Simulation summary

harmonic transition-state theory on RPBE//rev-vdW-DF2 predicts that the reaction Rh(PF3)* → Rh* + PF3* on Rh(111) precovered with 3.0 PF3 per nm² (surface cell area 1.01 nm²) (remark: the layer rearranges into a higher form than its reference, and a lower one may exist; no saddle, and the path may rise further) has a base-10 logarithm of the forward reaction rate constant in s⁻¹ at 200 °C of 3.6, a base-10 logarithm of the forward reaction rate constant in s⁻¹ at 300 °C of 5.0, a base-10 logarithm of the forward reaction rate constant in s⁻¹ at 400 °C of 6.1 and a lg(k_rev/s⁻¹) at 300 °C, site-normalised, unit coverages of 5.2.
harmonic transition-state theory on r2SCAN+rVV10//rev-vdW-DF2 predicts that the reaction SiClF* → SiCl* + F* on Si-terminated MnP-type RhSi(011) (axes b < a < c) (remark: the same calculation in rev-vdW-DF2 missed its lab check on barriers) has a base-10 logarithm of the forward reaction rate constant in s⁻¹ at 200 °C of 7.1, a base-10 logarithm of the forward reaction rate constant in s⁻¹ at 300 °C of 8.1, a base-10 logarithm of the forward reaction rate constant in s⁻¹ at 400 °C of 8.8 and a lg(k_rev/s⁻¹) at 300 °C, site-normalised, unit coverages of 8.5.